Simulation summary

SrPb2AuO6 (strontium lead gold oxide) in Cmmm, No. 65
functional: r2SCAN
density: 8.63 g/cm³
energy above competing phases: 30 meV/atom
cohesive energy: 4.10 eV/atom
states at Fermi level: 0.14 per eV per atom

CaGaSnN3 (calcium gallium tin nitride) in R3m, No. 160
functional: r2SCAN
formation energy: -0.57 eV/atom